Computed values

Crystal & Symmetry & System & Theory & Result \\
\hline
Nb$_2$GaC & R-3m & neutral Nb vacancy, 28-atom supercell, referenced to the pure elements & r²SCAN+rVV10 & defect formation enthalpy ΔH$_f$ 2.8 eV \\
(11-20)-oriented ZrNb$_2$CrC$_4$ surface & R3m & slab thickness = 4.7 Å & DFT-PBEsol & surface energy σ 3.2 J/m^2 \\